Computed values

LDA run on CdBeSSe in R3m, no. 160, Sb_S defect, 1 of 7 replaced finished: lattice constant a = 3.824 angstrom, c lattice constant = 19.43 angstrom, average nearest-neighbor distance at the doped site = 2.313 angstrom, relative change in volume per atom = 2.358 %